compound; space group; case; method; remark; result
titanium disilicide (TiSi₂); No. 70; tungsten-on-silicon substitution (WSi), rich limits set by the pure elements or spontaneous vacancies, ignoring other compounds; r2SCAN meta-GGA; not checked against measurements; "dissolution energy of W from bulk W (Ti-rich) 1.18 eV; dissolution energy of W from bulk W (Si-rich) 1.97 eV"
molybdenum (Mo); No. 229; vacancy-trapped oxygen, O next to 5 Mo, including the vacancy's formation, O taken from H2O with release of H2; r2SCAN meta-GGA; not checked against measurements; "E_sol (no ZPE) 2.63 eV; zero-point-corrected energy of solution ΔE_sol 2.40 eV"
porous organosilica glass (SiCOH) with Me/Si = 2/3 (simulation cell: Si₂₇C₁₈O₄₅H₅₄); -; one NH3 molecule, at one cell's lowest site, centred 2.56 Å from the nearest atom of the undisturbed glass, closest contact H to O 2.30 Å; r²SCAN on r²SCAN+rVV10 geometries; "not checked against measurements; the glass is a bond-switching model"; solution energy E_sol (gas-phase reference, negative = bound) -0.22 eV
ditantalum nitride (Ta₂N); No. 162; bound F–vacancy pair, with the vacancy on the Ta site,, F next to 3 Ta and 3 N, including the vacancy's formation, F taken from F2 gas, removed Ta referred to the pure element; PBEsol on rescaled r²SCAN geometries; not checked against measurements; "E_sol (no ZPE) 0.02 eV; heat of solution with the ZPE correction calculated in r2SCAN 0.06 eV"
tungsten (W); No. 223; fluorine at an interstitial site (Fᵢ), most stable site, F next to 5 W, F taken from HF with release of H2; PBEsol on rescaled r²SCAN geometries; not checked against measurements; "E_sol (no ZPE) 4.84 eV; heat of solution with the ZPE correction calculated in r2SCAN 4.80 eV"
NbN; P-6m2; Si on Nb's site, rich limits set by the pure elements or spontaneous vacancies, ignoring other compounds; RPBE on r²SCAN geometries; not checked against measurements; "dissolution energy of Si from bulk Si (Nb-rich) 3.88 eV; dissolution energy of Si from bulk Si (N-rich) 1.97 eV"
CuAl2; I4/mcm; F trapped at a vacancy of Cu, F next to 2 Al, including the vacancy's formation, F taken from HF with release of H2, removed Cu referred to the pure element; PBEsol on rescaled r²SCAN geometries; "not checked against measurements; a site further from the vacancy may bind it more"; "E_sol (no ZPE) 1.14 eV; heat of solution with the ZPE correction calculated in r2SCAN 1.08 eV"
Ge_i in amorphous Al₂O₃; -; charge 0, mean over cells' lowest sites; HSE06 on r²SCAN geometries; "not checked against measurements; a learned potential made the glass"; E_sol (ref. free Ge atom) -0.73 eV
amorphous SiO2 with one OH group to six Si (modelled as Si36O75H6); -; one H2 molecule, at one cell's lowest site, centred 2.58 Å from the nearest atom of the undisturbed glass, closest contact H to H 2.48 Å; PBE0-D3(BJ) on r²SCAN+rVV10 geometries; "not checked against measurements; the glass is a bond-switching model"; solution energy E_sol (gas-phase reference, negative = bound) -0.14 eV
TaN; P-6m2; interstitial He, most stable site, He next to 3 N and 6 Ta, He taken from He gas; RPBE on rescaled r²SCAN geometries; not checked against measurements; "E_sol (no ZPE) 5.15 eV; heat of solution with the ZPE correction calculated in r2SCAN 5.32 eV"
additional Pb atom in F-doped silica glass (SiOF) with 7% F; -; charge +2, Fermi level at mid-gap, mean over cells' lowest sites; HSE06 on r²SCAN geometries; "not checked against measurements; the glass is a bond-switching model"; E_sol (ref. free Pb atom) -0.72 eV
interstitial Zn in organosilicate glass (SiCOH) with a CH3/Si ratio of 2/3; -; charge 0, mean over cells' lowest sites; DD-PBE0 on r²SCAN geometries; "not checked against measurements; the glass is a bond-switching model"; E_sol (ref. free Zn atom) 0.13 eV
molybdenum disilicide (MoSi₂); No. 139; lithium-on-molybdenum substitution (LiMo), rich limits set by the pure elements or spontaneous vacancies, ignoring other compounds; RPBE on r²SCAN geometries; "not checked against measurements; may not be converged with the cell's size"; "dissolution energy of Li from bulk Li (Mo-rich) 2.59 eV; dissolution energy of Li from bulk Li (Si-rich) 1.21 eV"
La_i in amorphous SiO₂; -; charge +2, Fermi level at mid-gap, mean over cells' lowest sites; DD-PBE0 on r²SCAN geometries; "not checked against measurements; a learned potential made the glass; charge or spin leaves the guest in some cells"; E_sol (ref. free La atom) -5.56 eV
tantalum disilicide (TaSi₂); No. 180; silver-on-tantalum substitution (AgTa), rich limits set by the pure elements or spontaneous vacancies, ignoring other compounds; RPBE on r²SCAN geometries; not checked against measurements; "dissolution energy of Ag from bulk Ag (Ta-rich) 3.74 eV; dissolution energy of Ag from bulk Ag (Si-rich) 2.41 eV"
compacted amorphous SiO₂; -; one H2 molecule, at one cell's lowest site, centred 2.76 Å from the nearest atom of the undisturbed glass, closest contact H to O 2.47 Å; r²SCAN on r²SCAN+rVV10 geometries; "not checked against measurements; the glass is a bond-switching model"; solution energy E_sol (gas-phase reference, negative = bound) 0.01 eV
an extra Ni atom in hydrogenated amorphous silicon nitride (SiN:H) with 20% H; -; charge -1, Fermi level at mid-gap, mean over cells' lowest sites; DD-PBE0 on r²SCAN geometries; "not checked against measurements; the glass is a bond-switching model; the guest binds to a flaw of the glass in some cells"; E_sol (ref. free Ni atom) -1.67 eV
a-Y₂O₃; -; one H2O molecule, at one cell's lowest site, centred 2.17 Å from the nearest atom of the undisturbed glass, closest contact H to O 1.32 Å; rev-vdW-DF2 on r²SCAN+rVV10 geometries; "not checked against measurements; a learned potential made the glass; for the intact gas, which may also react with the glass"; solution energy E_sol (gas-phase reference, negative = bound) 0.50 eV
an extra La atom in organosilicate glass (SiCOH) with CH2 as a quarter of its bridges; -; charge +1, Fermi level at mid-gap, mean over cells' lowest sites; r²SCAN+rVV10 on r²SCAN geometries; "not checked against measurements; the glass is a bond-switching model"; "dissolution energy relative to bulk La -0.61 eV; E_sol (ref. free La atom) -4.82 eV"
a-AlN; -; one He atom, at one cell's lowest site, centred 2.1 Å from the nearest atom of the undisturbed glass, closest contact He to Al 2.53 Å; r²SCAN+rVV10; "not checked against measurements; a learned potential made the glass; bonds of the glass change"; "solution energy E_sol (gas-phase reference, negative = bound) 0.39 eV; zero-point energy correction to the solution energy 0.06 eV"
Ir_i in amorphous Al₂O₃; -; charge -1, Fermi level at mid-gap, mean over cells' lowest sites; r²SCAN+rVV10 on r²SCAN geometries; "not checked against measurements; a learned potential made the glass"; "dissolution energy relative to bulk Ir 4.67 eV; E_sol (ref. free Ir atom) -2.90 eV"
hafnium mononitride (HfN); No. 225; manganese-on-hafnium substitution (MnHf), rich limits set by the pure elements or spontaneous vacancies, ignoring other compounds; r2SCAN meta-GGA; not checked against measurements; "dissolution energy of Mn from bulk Mn (Hf-rich) 1.53 eV; dissolution energy of Mn from bulk Mn (N-rich) 0.65 eV"
Ni_i in amorphous CaMgSi₂O₆; -; charge +3, Fermi level at mid-gap, mean over cells' lowest sites; r²SCAN+rVV10 on r²SCAN geometries; "not checked against measurements; a learned potential made the glass; charge or spin leaves the guest in some cells"; "dissolution energy relative to bulk Ni 4.27 eV; E_sol (ref. free Ni atom) -0.57 eV"
an extra Ga atom in hydrogenated amorphous silicon carbonitride (SiCN:H) with 21% H; -; charge 0, mean over cells' lowest sites; r²SCAN+rVV10 on r²SCAN geometries; "not checked against measurements; the glass is a bond-switching model; the guest binds to a flaw of the glass in some cells; the glass settled further in some cells"; "dissolution energy relative to bulk Ga -0.08 eV; E_sol (ref. free Ga atom) -3.11 eV"
interstitial Cd impurity in hydrogenated silicon nitride dielectric (amorphous SiN:H, [H] = 20 at.%); -; charge +2, Fermi level at mid-gap, mean over cells' lowest sites; r²SCAN+rVV10 on r²SCAN geometries; "not checked against measurements; the glass is a bond-switching model"; "dissolution energy relative to bulk Cd 2.34 eV; E_sol (ref. free Cd atom) 1.01 eV"
trinickel silicide (Ni₃Si); No. 221; bound O–vacancy pair, with the vacancy on the Si site,, O next to 4 Ni, including the vacancy's formation, O taken from O2 gas, removed Si referred to the pure element; PBEsol on rescaled r²SCAN geometries; not checked against measurements; "E_sol (no ZPE) 3.59 eV; heat of solution with the ZPE correction calculated in r2SCAN 3.61 eV"
an extra Li atom in amorphous GeO2; -; charge +1, Fermi level at mid-gap, mean over cells' lowest sites; DD-PBE0 on r²SCAN geometries; "not checked against measurements; a learned potential made the glass"; E_sol (ref. free Li atom) -5.41 eV
amorphous ZrO2; -; one Ne atom, at one cell's lowest site, centred 2.37 Å from the nearest atom of the undisturbed glass, closest contact Ne to O 2.44 Å; r²SCAN+rVV10; "not checked against measurements; a learned potential made the glass"; "solution energy E_sol (gas-phase reference, negative = bound) 0.22 eV; zero-point energy correction to the solution energy 0.03 eV"
an extra Ru atom in amorphous Al3O3N; -; charge +2, Fermi level at mid-gap, mean over cells' lowest sites; r2SCAN meta-GGA; "not checked against measurements; a learned potential made the glass"; "dissolution energy relative to bulk Ru 3.95 eV; E_sol (ref. free Ru atom) -2.32 eV"
extra zinc atom in phosphosilicate glass with a 1:8 P-to-Si ratio; -; charge +2, Fermi level at mid-gap, mean over cells' lowest sites; r2SCAN meta-GGA; "not checked against measurements; the glass is a bond-switching model"; "dissolution energy relative to bulk Zn 2.16 eV; E_sol (ref. free Zn atom) 0.69 eV"
single Na interstitial in bond-switching amorphous SiO₂ of ordinary density; -; charge +1, Fermi level at mid-gap, mean over cells' lowest sites; r²SCAN+rVV10 on r²SCAN geometries; "not checked against measurements; the glass is a bond-switching model"; "dissolution energy relative to bulk Na -1.95 eV; E_sol (ref. free Na atom) -3.08 eV"
niobium trialuminide (NbAl₃); No. 139; bound H–vacancy pair, with the vacancy on the Al site,, the lowest of the inequivalent Al sites, H next to 2 Nb and 2 Al, including the vacancy's formation, H taken from H2 gas, removed Al referred to the pure element; r²SCAN+rVV10 on rescaled r²SCAN geometries; not checked against measurements; E_sol (no ZPE) 2.09 eV